Crystal & Space group & Case & Functional & Remark & Result \\
\hline
t-HfO2:Ba (P42/nmc) with 3.12% Ba on the cation sublattice and 1.56% charge-compensating V_O on the O sublattice & - & epitaxially strained to the (111) plane of the polar phase at -1% biaxial strain, in its own lowest-energy orientation, single Hf31BaO63 SQS & r²SCAN+rVV10 & the tetragonal cell is distorted, and is tetragonal only on average & volumetric mass density 10.529 g/cm^3; effective frequency of the polar lattice vibrations 252 cm^-1 \\
gallium-doped Hf0.5Zr0.5O2, monoclinic P21/c polymorph, 12.5% cation-site substitution, 3.12% of O sites vacant as compensation & - & epitaxially strained to the (111) plane of the polar phase at -2% biaxial strain, in its own lowest-energy orientation, single Hf14Zr14Ga4O62 SQS & r²SCAN+rVV10 & the monoclinic phase is strongly distorted & volumetric mass density 7.680 g/cm^3; effective frequency of the polar lattice vibrations 320 cm^-1 \\
Gd,Sc-codoped m-ZrO2 (P21/c), 6.25% Gd and 6.25% Sc per cation site, compensating V_O on 3.12% of O sites & - & stress-free, Zr28Gd2Sc2O62 SQS supercell, one configuration & r²SCAN+rVV10 & - & volumetric mass density 5.787 g/cm^3; effective frequency of the polar lattice vibrations 340 cm^-1 \\
monoclinic P21/c phase of ZrO2 with 6.25 cat.% Ge and an uncompensated O-vacancy site fraction of 1.56% & - & stress-free, Zr30Ge2O63 SQS supercell, one configuration & r²SCAN+rVV10 & - & volumetric mass density 5.764 g/cm^3; effective frequency of the polar lattice vibrations 349 cm^-1 \\
polar o-phase of Hf0.5Zr0.5O2 (Pca2₁) & - & (001) film, equibiaxial strain +3%, one SQS realization, cell contents Hf16Zr16O64 & r²SCAN+rVV10 & - & volumetric mass density 7.923 g/cm^3; effective frequency of the polar lattice vibrations 274 cm^-1 \\
t-Hf0.5Zr0.5O2:Y (P42/nmc) with 6.25% Y on the cation sublattice and 1.56% charge-compensating V_O on the O sublattice & - & epitaxially strained to the (111) plane of the polar phase at -1% biaxial strain, in its own lowest-energy orientation, single Hf15Zr15Y2O63 SQS & r²SCAN+rVV10 & the tetragonal cell is distorted, and is tetragonal only on average & volumetric mass density 8.122 g/cm^3; effective frequency of the polar lattice vibrations 246 cm^-1 \\
monoclinic Hf0.75Zr0.25O2 (P21/c) with uncompensated O vacancies on 1.56% of O sites & - & stress-free, Hf24Zr8O63 SQS supercell, one configuration & r²SCAN+rVV10 & - & volumetric mass density 9.092 g/cm^3; effective frequency of the polar lattice vibrations 350 cm^-1 \\
In-substituted wurtzite AlN (16.7% of all cation sites) with substitution limited to every second c-plane cation layer & - & Al40In8N48 supercell, zero stress & r²SCAN+rVV10 & - & volumetric mass density 4.149 g/cm^3; effective polar optical phonon frequency in the plane normal to c 626 cm^-1; effective polar phonon frequency parallel to c 593 cm^-1 \\
ZrO2 (polar orthorhombic, No. 29) doped with Mg and W on 3.12% and 3.12% of the cation sites respectively & - & stress-free, Zr30MgWO64 SQS supercell, one configuration & r²SCAN+rVV10 & - & volumetric mass density 6.103 g/cm^3; effective frequency of the polar lattice vibrations 301 cm^-1 \\
orthorhombic titanium disilicide (TiSi2) & Fddd & boron atoms randomly occupying silicon lattice sites, Si-site fraction 4%, overall site fraction 2.9/100 & PBEsol & - & crystallographic density D_x 4.16 g/cm^3; volume dilatation referred to a perfect lattice of as many sites (uncertain by no less than 0.5 percentage points) -1.0 % \\
Ti-doped tetragonal ZrO2 (P42/nmc) with 6.25% of the cation sites substituted & - & epitaxially strained to the (111) plane of the polar phase at -1% biaxial strain, in its own lowest-energy orientation, single Zr30Ti2O64 SQS & r²SCAN+rVV10 & - & volumetric mass density 5.978 g/cm^3; effective frequency of the polar lattice vibrations 205 cm^-1 \\
Rh2Si & Pnma & antisite disorder, long-range order parameter 0.74, where 1 is ordered and 0 random & PBEsol & the perfect host distorts too & crystallographic density D_x 9.78 g/cm^3; volume dilatation referred to a perfect lattice of as many sites (uncertain by no less than 0.5 percentage points) 2.0 % \\
cubic copper (Cu) & Fm-3m & randomly distributed C interstitials, 5.8 defects per 100 lattice sites & PBEsol & - & crystallographic density D_x 8.99 g/cm^3; volume dilatation referred to a perfect lattice of as many sites (uncertain by no less than 0.5 percentage points) 4.8 % \\
lanthanum-doped HfO2, monoclinic P21/c polymorph, 6.25% cation-site substitution, 1.56% of O sites vacant as compensation & - & epitaxially strained to the (111) plane of the polar phase at +2% biaxial strain, in its own lowest-energy orientation, single Hf30La2O63 SQS & r²SCAN+rVV10 & - & volumetric mass density 10.188 g/cm^3; effective frequency of the polar lattice vibrations 325 cm^-1 \\
solid Al(hmds)(C7H13N)H2 (C7H13N has SMILES C1CN2CCC1CC2) & - & molecular solid, space group: P21/c, formula units per primitive cell: 4, packing: hypothetical, from the Ga analog & rev-vdW-DF2 & - & volumetric mass density 1.115 g/cm^3; unit-cell length along the unique axis 14.538 angstrom \\
polar Pca2₁ HfO2 containing Nd on 6.25% of cation sites together with compensating O-site vacancies on 1.56% of O sites & - & (111) film, equibiaxial strain 0%, one SQS realization, cell contents Hf30Nd2O63 & r²SCAN+rVV10 & - & volumetric mass density 10.243 g/cm^3; effective frequency of the polar lattice vibrations 299 cm^-1 \\
amorphous W36Si14N50 & - & - & r2SCAN & not checked against measurements; a learned potential made the glass & density 10.64 g/cm³; rough bulk modulus 210 GPa \\
solid Au(PF3)Cl & - & molecular crystal, space group Pnma, 4 formula units per primitive cell & rev-vdW-DF2 & - & volumetric mass density 4.664 g/cm^3; min(a, b, c) 4.644 angstrom; second largest of the lattice parameters a, b and c 5.350 angstrom; length of the longest crystallographic axis 18.364 angstrom; lowest non-acoustic phonon frequency at the Gamma point 15 cm^-1 \\
orthorhombic zirconium monosilicide (ZrSi) & Cmcm & zirconium atoms randomly occupying silicon lattice sites, Si-site fraction 12%, overall site fraction 6.2/100 & PBEsol & - & crystallographic density D_x 5.86 g/cm^3; volume dilatation referred to a perfect lattice of as many sites (uncertain by no less than 0.5 percentage points) 4.4 % \\
cubic tungsten (W) & Im-3m & silicon atoms randomly occupying tungsten lattice sites, 6.0 defects per 100 lattice sites & PBEsol & - & crystallographic density D_x 18.9 g/cm^3; volume dilatation referred to a perfect lattice of as many sites (uncertain by no less than 0.5 percentage points) -1.1 % \\
wurtzite-type GaN with lutetium substituted on 16.7% of the cation sites & - & (0001) film, equibiaxial strain 0%, one SQS realization, cell contents Ga40Lu8N48 & r²SCAN+rVV10 & - & volumetric mass density 6.966 g/cm^3; effective polar optical phonon frequency in the plane normal to c 533 cm^-1; effective polar phonon frequency parallel to c 486 cm^-1 \\
Zn-Ti co-doped wurtzite AlN with 8.33% Zn and 8.33% Ti on the cation sites & - & (0001) film, equibiaxial strain +1%, one SQS realization, cell contents Al40Zn4Ti4N48 & r²SCAN+rVV10 & - & volumetric mass density 3.542 g/cm^3; effective polar optical phonon frequency in the plane normal to c 628 cm^-1; effective polar phonon frequency parallel to c 537 cm^-1 \\
solid C15H30N3O6Sb (SMILES CCN(CC)C(=O)[O][Sb]([O]C(=O)N(CC)CC)[O]C(=O)N(CC)CC) & - & molecular crystal, sp. gr. R-3, Z(primitive) = 2 & rev-vdW-DF2 & - & volumetric mass density 1.580 g/cm^3; lattice constant a 14.421 Å; lattice constant c 16.459 Å \\
amorphous phase of Ti3Al & - & structure obtained by quenching the liquid & PBEsol & a learned potential made the glass & density d 4.28 g/cm^3; volume change from the P63/mmc crystal with as many atoms (uncertain by 0.5 points or more) 2.4 % \\
t-Hf0.5Zr0.5O2:Gd (P42/nmc) with 6.25% Gd on the cation sublattice and 1.56% charge-compensating V_O on the O sublattice & - & epitaxially strained to the (001) plane of the polar phase at -2% biaxial strain, in its own lowest-energy orientation, single Hf15Zr15Gd2O63 SQS & r²SCAN+rVV10 & - & volumetric mass density 8.372 g/cm^3; effective frequency of the polar lattice vibrations 224 cm^-1 \\
tetragonal (P42/nmc) HfO2 with La on 6.25% of the cation sites and Mo on 3.12% of the cation sites & - & stress-free, one quasi-random Hf29La2MoO64 cell & r²SCAN+rVV10 & the tetragonal cell is distorted, and is tetragonal only on average & volumetric mass density 10.092 g/cm^3; effective frequency of the polar lattice vibrations 227 cm^-1 \\
polar Pca2₁ HfO2 containing Ca on 3.12% of cation sites together with compensating O-site vacancies on 1.56% of O sites & - & (001) film, equibiaxial strain +1%, one SQS realization, cell contents Hf31CaO63 & r²SCAN+rVV10 & - & volumetric mass density 10.122 g/cm^3; effective frequency of the polar lattice vibrations 296 cm^-1 \\
monoclinic (P21/c) ZrO2 with Si on 12.5% of the cation sites, with the dopants filling adjacent cation planes in turn, normal to the polar phase's c axis & - & stress-free, Zr28Si4O64 cell & r²SCAN+rVV10 & the monoclinic phase is strongly distorted & volumetric mass density 5.591 g/cm^3; effective frequency of the polar lattice vibrations 348 cm^-1 \\
(Mg, Hf)-codoped wurtzite AlN (25% and 25% of cation sites, respectively) with alternating doped and undoped basal planes & - & Al24Mg12Hf12N48 supercell, zero stress & r²SCAN+rVV10 & - & volumetric mass density 5.381 g/cm^3; effective polar optical phonon frequency in the plane normal to c 565 cm^-1; effective polar phonon frequency parallel to c 508 cm^-1 \\
HfO2 (T phase, P42/nmc symmetry) & - & film constrained in plane to the (111) net of the polar phase, biaxially strained by 0%, in its own energetically favored orientation & r²SCAN+rVV10 & - & volumetric mass density 10.601 g/cm^3; effective frequency of the polar lattice vibrations 143 cm^-1 \\
t-Hf0.5Zr0.5O2:Ba (P42/nmc) with 3.12% Ba on the cation sublattice and 1.56% charge-compensating V_O on the O sublattice & - & epitaxially strained to the (111) plane of the polar phase at -3% biaxial strain, in its own lowest-energy orientation, single Zr16Hf15BaO63 SQS & r²SCAN+rVV10 & the tetragonal cell is distorted, and is tetragonal only on average & volumetric mass density 7.951 g/cm^3; effective frequency of the polar lattice vibrations 255 cm^-1 \\
solid Co(tBu-dad)2 & - & molecular crystal, P212121, Z = 4 (primitive cell) & rev-vdW-DF2 & - & volumetric mass density 1.200 g/cm^3; min(a, b, c) 9.144 angstrom; second largest of the lattice parameters a, b and c 13.395 angstrom; length of the longest crystallographic axis 17.865 angstrom \\